{"compound": "Ga₂Ag₂TeS₃", "space_group": "No. 5", "method": "DFT (PBEsol)", "formation energy [eV/atom]": -0.4}
{"compound": "Ir₆WZr", "space_group": "No. 187", "method": "r2SCAN meta-GGA", "formation energy [eV/atom]": -0.6}